| formula | case | method | remark | ⁶⁷Zn nuclear quadrupole coupling constant C_Q (mean absolute value, 8 sites with Zn in that position) [MHz] | minimum magnitude of the ⁶⁷Zn quadrupolar coupling constant C_Q over 8 sites where that atom is Zn [MHz] | 8-site maximum of the magnitude of C_Q = eQV_zz/h for Zn-67 where the atom in question is Zn [MHz] | 1σ spread in the magnitude of C_Q(⁶⁷Zn) across 8 Zn sites [MHz] |
|---|---|---|---|---|---|---|---|
| low-density amorphous InGaZnO4 (4.75 g/cm³) | metal with a share of the trapped electrons at interstitial H (charge -1; with two electrons trapped on metals) | LAK on r²SCAN geometries | such values missed their lab check; a learned potential made the glass; some sites may ionize in a larger cell; some sites aren't minima in HSE06; some sites include a lasting rearrangement of the glass; most sites are probably less stable than at charge +1 | 28.1 | 17.0 | 42.6 | 9.3 |